Hg2Mg2S3Se (space group R3m, #160)
functional: r²SCAN
lattice constant a: 4.160 Å
lattice constant c: 40.30 Å
density: 5.155 g/cm³
mean distance to the nearest neighbour: 2.495 Å
shortest distance between two atoms: 2.449 Å

Hf3TaC2N2 (space group R-3m)
functional: PBEsol
density of states within about 0.4 eV of the Fermi level: 0.278 states/eV per atom

Pb2ZnO3 (space group P4mm), Al substituting for Zn (site 1 of 2), 1 in 4
functional: optB88-vdW
remark: doubtful: it includes the strain energy of another functional's geometry
substitution energy: -1.5 eV

(001)-oriented rutile CrO2 surface, slab thickness = 5.8 Å
functional: LDA
ionization energy: 6.3 eV

(100)-oriented theta-Al2O3 surface, slab thickness = 5.8 Å
functional: PBEsol
remark: doubtful: it includes the strain energy of another functional's geometry
surface energy: 0.7 J/m2
measured: Al2O3 (phase not stated): mean surface energy 0.905 J/m² (face)

(010)-oriented AlB3N2P2 surface (space group Cm, #8), slab thickness = 6.1 Å
functional: HSE06@PBE
computed band gap: 1.8 eV

(100)-oriented h-Al2Ti surface, slab thickness = 5.9 Å
functional: PBE
work function: 4.2 eV

In2SeS (space group R3m, #160)
functional: r2SCAN+rVV10
remark: doubtful: it includes the strain energy of another functional's geometry
formation energy: -0.7 eV/atom